Simulation summary

According to DFT-r2SCAN, BaCa9Ir20 [R-3m] (remark: the magnetic order is undecided) has a maximum magnetic moment on an individual atom of 0.28 μB, a μ_0M of 0.03 T, an abs(P(E_F)) of 3 % and a lowest energy among non-FM spin configurations, referenced to FM of 0.0 meV per magnetic atom. According to r2SCAN+U, monoclinic Ca7Cu7F32KY [P2] (remark: the magnetic order is undecided) has a maximum magnetic moment on an individual atom of 0.80 μB, a μ_0M of 0.02 T and a lowest energy among non-FM spin configurations, referenced to FM of 0.0 meV per magnetic atom.